{"compound": "orthorhombic calcium iron oxide (Ca2FeO3)", "space_group": "Immm", "system": "on the lattice of Sr2FeO3", "method": "DFT (LDA)", "near-Fermi-level density of states (DOS, window half-width ≈ 0.2 eV) [states/eV per atom]": 0.570, "spin polarization around the Fermi energy [%]": -81.93, "max. atomic spin moment ms [Bohr magnetons]": 2.425}
{"compound": "tetragonal lanthanum iridium copper carbide (La2IrCuC)", "space_group": "P4/mmm", "method": "optB88-vdW", "near-Fermi-level density of states (DOS, window half-width ≈ 0.2 eV) [states/eV per atom]": 0.489}
{"compound": "Cr2N", "space_group": "P63/mmc", "method": "revTPSS", "near-Fermi-level density of states (DOS, window half-width ≈ 0.2 eV) [states/eV per atom]": 1.007}
{"compound": "monoclinic intermetallic TiTaCu2", "space_group": "P2/m", "method": "DFT-r2SCAN", "near-Fermi-level density of states (DOS, window half-width ≈ 0.2 eV) [states/eV per atom]": 0.745, "⟨vF⟩ [10⁵ m/s]": 4.139}
{"compound": "trigonal intermetallic Sc3Pt2", "space_group": "P-3m1", "method": "DFT-r2SCAN", "near-Fermi-level density of states (DOS, window half-width ≈ 0.2 eV) [states/eV per atom]": 0.491, "orientationally averaged unscreened plasma frequency [eV]": 3.889, "free-carrier plasma energy in the ab plane [eV]": 3.796, "Drude plasma energy ħω_p along the c axis [eV]": 4.069, "mean ρ0 × λ over crystal directions [10⁻¹⁶ Ω m²]": 16.58, "bulk resistivity × MFP, basal plane [10⁻¹⁶ Ω m²]": 17.10}
{"compound": "TaMoAu2", "space_group": "Cmmm", "system": "on the lattice of TaMoIr2", "method": "DFT-r2SCAN", "near-Fermi-level density of states (DOS, window half-width ≈ 0.2 eV) [states/eV per atom]": 0.830, "⟨vF⟩ [10⁵ m/s]": 3.842, "orientationally averaged unscreened plasma frequency [eV]": 5.635, "mean ρ0 × λ over crystal directions [10⁻¹⁶ Ω m²]": 8.094}
{"compound": "tetragonal zirconium iridium nickel silicide (ZrIrNiSi2)", "space_group": "I-4m2", "method": "SCAN", "near-Fermi-level density of states (DOS, window half-width ≈ 0.2 eV) [states/eV per atom]": 0.518}
{"compound": "tetragonal intermetallic Sc3ZnGa2", "space_group": "P4/mmm", "method": "HSEsol", "near-Fermi-level density of states (DOS, window half-width ≈ 0.2 eV) [states/eV per atom]": 0.384}
{"compound": "rhombohedral chromium boride (CrB3)", "space_group": "R-3m", "method": "SG4", "near-Fermi-level density of states (DOS, window half-width ≈ 0.2 eV) [states/eV per atom]": 0.212}
{"compound": "orthorhombic intermetallic YRhPtPd", "space_group": "Pmmm", "method": "HSEsol+SOC", "near-Fermi-level density of states (DOS, window half-width ≈ 0.2 eV) [states/eV per atom]": 0.796, "⟨vF⟩ [10⁵ m/s]": 4.153}
{"compound": "rhombohedral intermetallic Ta4W", "space_group": "R-3m", "method": "DFT-r2SCAN", "near-Fermi-level density of states (DOS, window half-width ≈ 0.2 eV) [states/eV per atom]": 1.021}
{"compound": "monoclinic Hg4S2SeTe", "space_group": "C2/m", "method": "TM", "near-Fermi-level density of states (DOS, window half-width ≈ 0.2 eV) [states/eV per atom]": 0.431}